formula & symmetry & system & method & remark & result \\
\hline
CoPtGeSi & Pmc21 & (010) surface, 12.1 Å film & PBE & - & density of states within about 0.2 eV of the Fermi level 0.355 states/eV per atom \\
GeSiCSn & P3m1 & - & PBE & - & density of states within about 0.2 eV of the Fermi level 0.066 states/eV per atom \\
In$_{3}$NAsSb & P3m1 & - & PBEsol & - & density of states within about 0.2 eV of the Fermi level 0.197 states/eV per atom \\
Heusler FeCo$_{2}$Ge & - & (110) slab, 4.1 Å film & PBE & doubtful & density of states within about 0.2 eV of the Fermi level 0.989 states/eV per atom \\
TiSSe & P3m1 & sheet, 2 layers & r²SCAN+D3(BJ) & - & density of states within about 0.2 eV of the Fermi level 0.138 states/eV per atom \\
TiSi & - & (010) film, about 8 Å thick, with Ta for the outermost Ti & PW91 & - & density of states within about 0.2 eV of the Fermi level 0.680 states/eV per atom \\
HfSnSe2Te2 & Pm & sheet, 1 layer & LDA & - & density of states within about 0.2 eV of the Fermi level 0.254 states/eV per atom \\
CoWP & Pnma & (001) slab, 6.7 Å film & revPBE & - & density of states within about 0.2 eV of the Fermi level 0.697 states/eV per atom \\
RhCo & R-3m & - & PBEsol & - & density of states within about 0.2 eV of the Fermi level 1.274 states/eV per atom; mean Fermi velocity 3.471 10⁵ m/s; spin polarisation near the Fermi level -12.93 %; largest spin moment on one atom 1.724 μB \\
Au4Ag & - & (001) film, about 7 Å thick ({110} on the underlying cubic axes) & PBEsol & - & density of states within about 0.2 eV of the Fermi level 0.281 states/eV per atom \\
half-Heusler DyPtBi & - & - & PBEsol & - & density of states within about 0.2 eV of the Fermi level 2.889 states/eV per atom; mean Fermi velocity 0.514 10⁵ m/s; spin polarisation near the Fermi level -93.49 %; largest spin moment on one atom 4.701 μB \\
CoB & Pnma & (001) surface, 5.8 Å film & PBEsol & - & density of states within about 0.2 eV of the Fermi level 0.853 states/eV per atom \\
HfTi$_{3}$ & P4/mmm & (110) slab, 10.6 Å film & LDA & - & density of states within about 0.2 eV of the Fermi level 1.922 states/eV per atom \\
Cu$_{3}$Sn & Pmmn & - & LDA & - & density of states within about 0.2 eV of the Fermi level 0.275 states/eV per atom \\
WNbSi$_{4}$ & I4$_{1}$/amd & (001) slab, 12.0 Å film & PBE & - & density of states within about 0.2 eV of the Fermi level 0.422 states/eV per atom \\
In2NAs & P3m1 & - & PBE+D3(BJ) & - & density of states within about 0.2 eV of the Fermi level 0.189 states/eV per atom; mean Fermi velocity 3.899 10⁵ m/s \\